compound; system; theory; remark; isotropic ³¹P hyperfine coupling constant [MHz]; b(³¹P) (A∥ = a + 2b) [MHz]
gallium phosphide (GaP); Tc replacing Ga, charge -1, spin 1/2, about C3v symmetry, nucleus: P with 4 Ga at 2.35 to 2.37 Å, 6.02 Å from the atom with the most spin, mean of 3 alike; PBEsol on HSE06 geometries; "the isotropic part lacks core polarization; in a test radical the isotropic part was over 25% off the all-electron value"; 102; 5.27